DFT results

With HISS, we obtain for monoclinic Hf2N3Y2 [C2/m] a mean density of states in a window of roughly ±0.2 eV centred on E_F of 0.244 states/eV per atom.
With BEEF-vdW, we obtain for a (100)-oriented orthorhombic Rh2Ta surface [Cmmm] (3.9 Å film) a mean density of states in a window of roughly ±0.2 eV centred on E_F of 0.833 states/eV per atom.